DFT results

Sn2Si3Ge5 (I-4m2), neutral vacancy on the tin sublattice, 30 atoms per supercell
functional: PBEsol
average nearest-neighbor outward relaxation at the defect site: -0.446 Å
displacement d_max of the most displaced host atom: 0.486 Å

SnMnO4 (P2/m), neutral vacancy on the oxygen sublattice (3-fold site), 24 atoms per supercell
functional: PBEsol
average nearest-neighbor outward relaxation at the defect site: -0.073 Å
displacement d_max of the most displaced host atom: 0.140 Å

MoWS3Te (P3m1), neutral tellurium-on-molybdenum antisite, 24 atoms per supercell
functional: PBE+D3(BJ)
average nearest-neighbor outward relaxation at the defect site: 0.212 Å
displacement d_max of the most displaced host atom: 0.294 Å

AlInPSb (R3m), neutral antimony-on-phosphorus antisite, 28 atoms per supercell
functional: PBE
average nearest-neighbor outward relaxation at the defect site: 0.308 Å
displacement d_max of the most displaced host atom: 0.319 Å